DFT results

Q: What does PBEsol+D3(BJ) give for Bi1 F4 S4 Sb3 (space group Pm) (remark: doubtful: it includes the strain energy of another functional's geometry)?
A: The ΔH<sub>mix</sub> relative to BiSF (Pnma) and SbSF (Pnma) is 2.448 meV/atom.

Q: What does r2SCAN+D3(BJ) give for BiSbS2F2 (space group Pmn21) (remark: doubtful: the cell and its end members may not have kept one structure)?
A: The ΔH<sub>mix</sub> relative to BiSF (Pnma) and SbSF (Pnma) is 5.032 meV/atom.